First-principles data

## the gas-phase dissociation Ge(O)H → GeO + H
ωB97M-V//ωB97X-D3(BJ) results
remark: not checked against measurements
ΔE_diss(0 K): 0.61 eV

## Si(GeH3)(SiH3)2-H + H2O2 reaction (aqueous Si-H oxidation, cluster model of SiGe), 3 further explicit waters, etchant at 1 mol/L, one-step oxidation
ωB97M-V/SMD//B3LYP-D4 results
remark: this method missed its lab check; B3LYP-D4 and ωB97M-V disagree, so the saddle may be misplaced; probably too high, as this functional overestimates saddles with a long O-O bond
gas-phase electronic term ΔE‡_gas of the Gibbs energy of activation at 25 °C: 105.8 kJ/mol
continuum solvation component of the Gibbs free energy barrier at 25 °C: 33.6 kJ/mol
ΔZPE term of the free-energy barrier ΔG‡ at 25 °C: -8.2 kJ/mol
finite-temperature enthalpy correction to the Gibbs free energy barrier (without ZPVE) at 25 °C: 1.7 kJ/mol
contribution of the entropy of activation to ΔG‡ at 25 °C (−TΔS‡): 48.1 kJ/mol

## amorphous InGaZnO4 quenched at 270 K/ps, O atom (bonded to 2 In and 1 Ga at 1.84 to 2.17 Å), defect-free, quenched sample 6
LAK on r²SCAN geometries results
remark: such values missed their lab check; a learned potential made the glass
¹⁷O C_Q: 4.51 MHz

## gaseous ZrI3, 10 Pa in 100 Pa of N2
unimolecular rate theory on CCSD(T)//PBE0-D3(BJ) results
remark: the same calculation in ωB97M-V missed its lab check on main-group rates; a ground state's spin is unsure
log10 of an upper bound on the total one-step unimolecular decomposition rate in s⁻¹ at 100 °C: -36.2
log10 of an upper bound on the total one-step unimolecular decomposition rate in s⁻¹ at 200 °C: -25.9
log10 of an upper bound on the total one-step unimolecular decomposition rate in s⁻¹ at 300 °C: -19.3
log10 of an upper bound on the total one-step unimolecular decomposition rate in s⁻¹ at 400 °C: -14.7

## aqueous-phase scission of the Si-C linkage by HF2⁻ in the SiF3-CH3 cluster representing an organosilicate low-κ dielectric, 6 further explicit waters, etchant at 1 mol/L, associative path
ωB97M-V/C-PCM//B3LYP-D4 results
remark: this method missed its lab check; no saddle was found, so a constrained structure stands in for it
relative Gibbs energy of TS1 (Si-F bond forming and H transfer, 25 °C, separated reactants taken as zero): 50.4 kJ/mol

## HN(CH3)2 adsorbed on Si-terminated TiSi(210) (axes b < c < a)
rev-vdW-DF2 results
remark: this method missed its lab check on binding energies
Gibbs free energy change on adsorption (harmonic) at 200 °C and 10 Pa: -0.11 eV
Gibbs free energy change on adsorption (harmonic) at 300 °C and 10 Pa: 0.15 eV
Gibbs free energy change on adsorption (harmonic) at 400 °C and 10 Pa: 0.40 eV

## gas-phase negative ion formation via e⁻ + CF3CH2OH → OCH2CF3⁻ + H, parent molecule: 2,2,2-trifluoroethanol
r²SCAN-D4//ωB97X-D3(BJ) results
remark: not checked against measurements
E_th (thermochemical, 0 K): 1.91 eV

## rutile TiO2 with 2 Al for Ti and 1 O vacancy in 12 formula units, lowest arrangement found, stress-free, space group Pm, the ideal rutile cell's axes a ≤ b, single domain at 0 K and fixed strain
LDA results
remark: the same calculation in r2SCAN+rVV10 missed its lab check; seems to include a switch that may be irreversible; the cell is polar, so this may be a frozen ferroelectric's response; undoped rutile TiO2 comes out much too soft
dielectric constant along c between fields of ±1 MV/cm: 223
field-induced polarization at 1 MV/cm along c (stiffer field polarity): 14.98 μC cm⁻²
stored energy density at 1 MV/cm along c (stiffer field polarity): 6.02 J/cm³
electric polarisation induced by a 1 MV/cm field in the more polarisable sense of the c axis: 24.32 μC cm⁻²
stored energy density at 1 MV/cm along c (softer field polarity): 6.02 J/cm³

## gaseous MnCp2, name: bis(cyclopentadienyl)manganese
ωB97X-D3(BJ) results
remark: a ground state's spin is unsure
zero-point energy correction: 4.636 eV

## tetragonal (P42/nmc) Hf0.5Zr0.5O2 with Mg on 9.38% of the cation sites and compensating vacancies on 4.69% of the O sites, stress-free, one quasi-random Zr15Hf14Mg3O61 cell
r²SCAN+rVV10 results
cell volume normalised by the number of cation sites: 32.72 Å³

## gas-phase reaction Al(Me-amd)(CH3)2 → Al(CH3NC(CH2)NCH3)(CH3) + CH4, Me-amd: N,N'-dimethylacetamidinate
r²SCAN+rVV10//PBE0-D3(BJ) results
remark: not checked against measurements
molar reaction enthalpy at 298 K: 138.2 kJ/mol

## oxygen vacancy near the Al2O3/Al0.25Ga0.75N(0001) interface, 4.8 Å into the amorphous Al2O3 from interface 1, the Ga face, (0001), of Al0.25Ga0.75N against Al2O3, at a site bonded to 3 Al
HSE results
remark: one site in one model
M_tot (spin) for charge state +1: 1 μ_B
d_min(Al–Al) across the vacancy, q = +1: 2.90 Å
maximum Hirshfeld spin moment on a single atom (Al), charge state +1: 0.30 μ_B

## the reaction CH3O* → HCHO* + H* on Al-terminated Al3Ti(110)
harmonic transition-state theory on optB88-vdW//rev-vdW-DF2 results
remark: the same calculation in rev-vdW-DF2 missed its lab check on barriers
log10 k_fwd (s⁻¹) at 200 °C: -2.1
log10 k_fwd (s⁻¹) at 300 °C: 0.4
log10 k_fwd (s⁻¹) at 400 °C: 2.1
log10 of the reverse rate constant in s⁻¹ at 300 °C, per site at unit coverages: 7.5

## amorphous oxide with a metal composition of In:Ga:Zn = 4:1:1, O atom (bonded to 3 In at 2.07 to 2.10 Å), defect-free, quenched sample 1
LAK on r²SCAN geometries results
remark: such values missed their lab check; a learned potential made the glass
¹⁷O C_Q: 5.07 MHz

## Cu atom inserted into amorphous CaMgSi2O6, charge +1, mean over cells
r²SCAN results
remark: a learned potential made the glass
Cu Bader charge, initial configuration of migration: 0.62 e
total magnetization at the starting point of the migration path: 0 μ_B
closest-atom distance from Cu at the starting site for migration: 1.83 Å
strain energy of the glass in the initial state of migration: 0.95 eV

## HfZrO4 (Pc), interstitial O, polar orthorhombic phase, Hf and Zr in alternate (001) planes, charge -1, spin 1/2, about C1 symmetry, nucleus: O with 1 O at 2.00 Å, 2 Hf at 2.07 to 2.44 Å and 2 Zr at 2.11 to 2.87 Å, part of the defect and with the most spin
HSE results
remark: this charge is never the stable one
isotropic ¹⁷O HFCC: -63.6 MHz
anisotropic part b of the ¹⁷O hyperfine interaction (A∥ = a_iso + 2b): -89.9 MHz
oxygen-17 quadrupole coupling constant (QCC): -8.24 MHz
electric field gradient asymmetry parameter: 0.21
∫(ρ↑ − ρ↓) dV over the atom's Voronoi cell: 0.548 electrons
l = 0 projected spin population in the atom's PAW sphere: 0.011 electrons

## second intermediate in the aqueous cleavage of the Ge-O bond of GeF3-OSiH3 (a cluster model of SiGe's oxide) by H3PO4, 3 further explicit waters, etchant at 1 mol/L, associative path; at this point: adduct
B3LYP-D4/C-PCM results
length of the Ge–O bond to the leaving group: 1.850 Å

## amorphous Al2O3 surface with an OH density of 7.2 nm⁻², reaction O-H* + MoO2Cl2 → O-MoO2Cl* + HCl at a full inhibitor layer of CF3COOH (bound by CF3COOH + OH* → C2O2F3* + H2O; 3.6 per nm²), 1.11 nm² cell, gas at 10 Pa
transition-state theory on ωB97M-V//r²SCAN+rVV10 results
remark: not checked against measurements; an unconfirmed saddle; one patch of a glass that a learned potential made; other bonds change too; the slab has a lower form; with estimated vibrations
log10 of the back-reaction rate constant in s⁻¹ at 400 °C: 7.0

## two-atom system of uncharged K and Sb in free space, lowest electronic state found, head-on collision, by centre-of-mass energy
scalar-relativistic LDA results
remark: not checked against measurements
minimum approach distance at an energy of 1 eV: 2.242 Å
minimum approach distance at an energy of 3 eV: 2.016 Å
minimum approach distance at an energy of 10 eV: 1.720 Å
minimum approach distance at an energy of 30 eV: 1.441 Å
minimum approach distance at an energy of 100 eV: 1.130 Å
minimum approach distance at an energy of 300 eV: 0.847 Å

## the gas-phase dissociation InMe(NH2)⁻ → InMe⁻ + NH2
ωB97M-V//ωB97X-D3(BJ) results
remark: not checked against measurements; a structure keeps a stray imaginary mode
dissociation energy D_0: 3.02 eV

## Ti(NMe2)4 adsorbed on Ge(100)-(2×1), with one Cl on each dimer atom, coverage 0.78 per nm², reacted: split into TiC6H18N3Cl (with Cl from the surface, unbound) and C2H6N (on Ge), 1 Ti-N bond opened
RPBE-D3//r²SCAN+rVV10 results
remark: not checked against measurements; other products may be lower
reactive chemisorption energy, gas-phase reference (negative = exothermic): -1.14 eV

## O vacancy decorated with 2 H atoms near the amorphous Al2O3/amorphous In3GaZn2O8 interface, 0.4 Å into the amorphous Al2O3 from interface 1
HSE results
remark: one site in one model; a lower structure may be missing; not checked against measurements
passivation energy gain relative to 2 free H atoms (positive = bound), for charge +2 both with and without the added atoms: 4.19 eV

## B at the coincidence boundary between Mo (110) and 3C-SiC (111) terminated by Si, one solute atom per 0.84 nm², matched at 6:5 surface cells, rotated by 19.5°, SiC strained by 2.3% and 0.2%
r²SCAN results
remark: this method missed its lab check; an idealized interface, with no sites tried inside the SiC
Δ(2γ_int) per solute atom in the Rice-Wang model, solute on the Mo fracture surface (negative = embrittling): -0.57 eV
ΔW_sep per unit area, solute staying with the Mo slab on separation: -0.11 J/m²

## gas-phase dissociative electron attachment e⁻ + Hf(NEtMe)4 → Hf(NEtMe)3⁻ + NEtMe
r²SCAN-D4//ωB97X-D3(BJ) results
remark: not checked against measurements
E_th (thermochemical, 0 K): 3.79 eV

## the gas-phase dissociative ionization e⁻ + BMe2Br → BMeBr + CH3⁺ + 2 e⁻
B2GP-PLYP-D3(BJ)//ωB97X-D3(BJ) results
remark: not checked against measurements
E_th (thermochemical, 0 K): 14.16 eV

## layered hexagonal Al0.67Sc0.33N doped with 12.5 cat% In, held flat, stress-free, one quasi-random Al26Sc16In6N48 cell
r²SCAN+rVV10 results
cell volume normalised by the number of cation sites: 23.00 Å³
c/a: 1.258

## regular In–O bond near the a-Al2O3/bixbyite In2O3(001) interface, 0.6 Å into the bixbyite In2O3 from interface 2, total charge 0, reaction: In-O + H2O → In-OH + H-O
HISS results
remark: one path at one site in one model; not checked against measurements
reverse barrier: 0.31 eV

## gaseous CrOBr3⁻, triplet, anion of: tribromooxochromium
PBE0-D3(BJ)//ωB97X-D3(BJ) results
remark: the singlet is spin-contaminated, so the true gap is probably about twice this
electronic energy of the singlet state with respect to the triplet state: 0.45 eV

## gas-phase reaction ZrCl(OMe)3 → Zr(OMe)3 + Cl
PBE0-D3(BJ) results
r(Zr-Cl), leaving ligand, reactant geometry: 2.393 Å
sum of Wiberg-Mayer bond orders to the leaving ligand: 0.84
relaxed force constant of the dissociating bond: 197 N/m
Bader fragment charge of the leaving ligand before dissociation: -0.70 e
ΔE_elec for dissociation into unrelaxed fragments: 529 kJ/mol

## Ta/N co-substituted polar orthorhombic HfO2, Ta at 3.12% of the cation sublattice and N at 1.56% of the anion sublattice, stress-free, one quasi-random Hf31TaO63N cell, uniform polarization reversal through the tetragonal structure
r²SCAN+rVV10 results
remark: this method missed its lab check; real films switch at far lower fields
theoretical intrinsic coercivity from the steepest slope of the polarization-reversal path, forward: 19.5 MV/cm
intrinsic E_c from the steepest slope of the path (backward): 19.9 MV/cm

## reaction NbCp(CO)4* → Nb(cyclo[CCHCHCHCH])(CO)4* + H* on Si-terminated NbSi2(10-12) precovered with 15.6 Nb per nm², 2.05 nm² cell
harmonic transition-state theory on r²SCAN+rVV10//rev-vdW-DF2 results
remark: the same calculation in rev-vdW-DF2 missed its lab check on clean surfaces' barriers; the barrier may be too high, as the path starts above the reactants' lowest state; may be too fast, as any rise to the separated fragments isn't counted
log10 of the reactive sticking coefficient at 300 °C: 0.0

## gas-phase dissociation BMe2(NHtBu)⁺ → BMe2⁺ + NHtBu
ωB97M-V//ωB97X-D3(BJ) results
remark: not checked against measurements
dissociation energy D_0: 2.84 eV